Calculated properties

- one CH4 molecule on free-standing monolayer h-BN with a pyrene-shaped 16-atom pore (four fused rings) whose 10 edge atoms are each terminated by one H, the relaxed defect's two sides differ, and one is called the upper, in its physisorption well on the way in from above: r2SCAN+rVV10 height of its centre of mass above the sheet's mid-plane -0.79 Å, lateral offset d∥ of the centre of mass relative to the defect centre 0.85 Å, net molecular charge (Bader) 0.00 e, nearest guest–sheet H–H distance 2.42 Å, min. r(C_mol···H_sheet) 2.93 Å, longest C–H bond in the molecule 1.092 Å
- the reaction N2* → 2 N* on Ir(211) precovered with 9.1 NH per nm², 1.09 nm² cell: RPBE//rev-vdW-DF2 (remark: the barrier may be too high, as the path starts above the reactants' lowest state) reverse activation energy relative to the separately adsorbed products 1.17 eV, saddle-point energy with respect to the gaseous reactant 3.26 eV, ΔETS relative to the clean surface (gas-phase reference for both) 1.86 eV
- amorphous In-Zn oxide (In:Zn = 5:1), In atom (bonded to 6 O; 3.92 Å from the defect) at an O vacancy holding two H (charge 0; as two H on metals; the missing O was bonded to 3 In; nearest metals In at 1.8 Å, In at 2.2 Å, In at 2.3 Å, In at 3.1 Å and In at 3.3 Å): r2SCAN (remark: such values missed their lab check, which had only other elements; a learned potential made the glass; includes a lasting rearrangement of the glass) ¹¹⁵In quadrupolar coupling constant C_Q 82 MHz, EFG asymmetry parameter η 0.25
- the reaction SiCl* → Cl* + Si* on Ru/Si-terminated CsCl-type RuSi(110) precovered with 14.4 Si per nm², 0.97 nm² cell: optB88-vdW//rev-vdW-DF2 (remark: the same calculation in rev-vdW-DF2 missed its lab check on clean surfaces' barriers; the surface itself rearranges; an adsorbed state may be short-lived; the barrier may be too high, as the path starts above the reactants' lowest state; the saddle has no imaginary mode on a rigid slab) transition-state energy relative to the adsorbed reactant 1.23 eV, reverse activation energy relative to the separately adsorbed products 1.27 eV
- homogeneous gas reaction in which Ta(CH3O)5 and Si2H6 swap ligands to yield TaH(CH3O)4 and CH3OSiH2SiH3: r2SCAN-D4//ωB97X-D3(BJ) (remark: not checked against measurements; the saddle lies below the separated products) ΔH‡(298 K) relative to separated reactants on the singlet surface 24.2 kJ/mol
- α-cristobalite SiO2(101) slab bearing 4.9 single silanols (≡Si-OH) per square nanometer of surface, band of the rock of CH3 bonded to N (mixed with the antisymmetric N-C stretch of CH3 bonded to N; the 3rd highest in wavenumber of 3 such; 6 modes per cell) at the reacting site after the step Mg-O-H* + Hf(NMe2)4 → Mg-O-Hf(NMe2)3* + HNMe2 (earlier: MgCp2 binds at O-H and loses Cp as CpH, then H2O replaces the grafted group's Cp with OH, releasing CpH), 1.6 nm² supercell: r2SCAN+rVV10 (remark: such values missed their lab check in r2SCAN+rVV10; the product may have lower forms) minimum harmonic wavenumber among the band's modes 1069 cm-1, maximum harmonic wavenumber among the band's modes 1114 cm-1, ν̃_harm (E ⊥ surface) 1080 cm-1, harmonic frequency ω as probed by a surface-parallel IR field 1074 cm-1
- bare Cu2O(111) surface, Ga atom (in C4H10Ga; bonded to 2 C, and to 2 O of the surface) of reacted GaEt3 (split into C4H10Ga (on O) and C2H5CuO (with CuO from the slab, with no bond to the surface)), adsorbed at an areal density of 0.81/nm²: PBEsol ΔSCF on r2SCAN+rVV10 geometries (remark: its lab check passed, but had no case like this; another termination may be more stable; the surface is metastable, as it has a lower form; includes a rearrangement of the slab; its calibration, in a metal, may not carry over; other products may be lower) Ga 2p3/2 BE (vs. E_vac of the adsorbate-free surface, one-point calibration to experiment) 1121.76 eV
- bare p(2×2) buckled-dimer (100) surface of germanium modified by adding 18.8 oxygen atoms per square nanometer, recoil ejection of GeO from the surface, kick along the outward normal to the group GeO as a whole with ligands that it shared with its neighbours, which has 3 Ge-O and 1 O-Ge bonds to the surface and whose Ge lies 1.11 Å below the highest atom, 1.28 nm² cell at 0 K, one trajectory after a recoil of 18.21 eV, the departing fragment being the kicked atoms with any ligands that hung on them, less any that have broken away: r2SCAN molecular dynamics departing fragment's kinetic energy normal to the surface at 8.5 fs 16.30 eV, departing fragment's kinetic energy normal to the surface at 17.42 fs 13.36 eV, departing fragment's kinetic energy normal to the surface at 27.17 fs 10.19 eV, departing fragment's kinetic energy normal to the surface at 38.78 fs 6.97 eV, departing fragment's kinetic energy normal to the surface at 52.98 fs 4.01 eV, departing fragment's kinetic energy normal to the surface at 73.33 fs 1.98 eV
- amorphous In-Zn oxide (In:Zn = 1:3), Zn atom (neighbours O at 1.97, 1.98 and 2.00 Å; H at 1.61 Å; nearest metal Zn at 2.82 Å; 1.61 Å from the defect) at an O vacancy holding one H (charge +1; as H on metal; the missing O was bonded to 1 In and 3 Zn; nearest metals Zn at 1.7 Å, Zn at 2.2 Å, In at 2.2 Å, Zn at 2.5 Å and Zn at 3.2 Å): r2SCAN (remark: such values missed their lab check; a learned potential made the glass) ⁶⁷Zn quadrupole coupling C_Q (eQV_zz/h) 20.4 MHz, EFG asymmetry parameter η 0.52
- the gas-phase protolysis W(OH)3F3 + H2O → W(OH)4F2 + HF: CCSD(T)//ωB97X-D3(BJ) (remark: the same calculation in ωB97M-V missed its lab check on activation energies; its basis overbinds saddles with such heavy atoms, so the barrier is probably too low) ΔH‡(298 K) relative to separated reactants on the singlet surface 50.9 kJ/mol
- a-InGaZnO (In:Ga:Zn = 1:4:1), O atom (bonded to 3 Ga; 3.75 Å from the defect) at an O vacancy holding two H (charge 0; as two H on metals; the missing O was bonded to 3 Ga; nearest metals Ga at 2.1 Å, Ga at 2.3 Å, Ga at 2.9 Å, Zn at 3.0 Å and Ga at 3.2 Å): LAK on r2SCAN geometries (remark: such values missed their lab check; a learned potential made the glass; includes a lasting rearrangement of the glass) C_Q(¹⁷O) 4.73 MHz
- amorphous In-Ga-Zn oxide (In:Ga:Zn = 2:3:1), Ga atom (bonded to 4 O; to 5 O without the defect; 3.30 Å from the defect) at interstitial H (charge -1; as a hydroxyl; nearest metals Ga at 2.3 Å, Zn at 2.5 Å, In at 2.6 Å, Ga at 3.1 Å and In at 3.1 Å): HSE06 on r2SCAN geometries (remark: such values missed their lab check; a learned potential made the glass; metals trap two of the electrons, and in HSE06 such forms are almost never as stable as charge +1; includes a lasting rearrangement of the glass) ⁷¹Ga quadrupole coupling C_Q (eQV_zz/h) 25.0 MHz
- Al(Me-amd)(CH3)2 adsorption on the Al/Ni-terminated (110) surface of NiAl, Me-amd: N,N'-dimethylacetamidinate: rev-vdW-DF2 (remark: this method missed its lab check on binding energies) harmonic-oscillator adsorption free energy at 10 Pa, 200 °C 0.29 eV
- monoclinic HfO2 (P2_1/c, No. 14), C substituting for O next to Si substituting for Hf, at the O site with 4 Hf neighbors (average distance 2.20 Å), spin moment 1 μB in the -1 charge state and 0 μB in the -2 charge state: DD-r2SCAN (remark: one charge is never the lowest (negative U); the host also self-traps holes; from an extrapolated curve; such barriers missed their lab check, and real ones can be far lower) Eb,p (classical, CC diagram, q = -2 before capture) 2.01 eV
- a-InGaZnO (In:Ga:Zn = 2:1:3), O atom (bonded to 2 In and 1 Ga; to 2 In, 1 Ga and 1 Zn without the defect; 1.62 Å from the defect) at interstitial H (charge -1; as a hydroxyl; nearest metals Zn at 2.1 Å, Zn at 2.3 Å, Zn at 2.4 Å, In at 2.5 Å and In at 2.7 Å): r2SCAN (remark: not checked against measurements; a learned potential made the glass; the structure isn't a minimum in HSE06; metals trap two of the electrons, and in HSE06 such forms are almost never as stable as charge +1; includes a lasting rearrangement of the glass; without the cell's charged background, about 0.2 eV higher per unit of positive charge; with the core hole its sign may differ) ΔEB(O 1s, initial state) with respect to the pristine-film O average -0.27 eV, initial-state O 1s core-level binding energy shift relative to the same atom in the defect-free structure -0.09 eV
- anatase TiO2, Co substituting for Ti: DD-RSH-CAM (remark: a further charge may be stable; this method missed its lab check) maximum stable charge state 4 e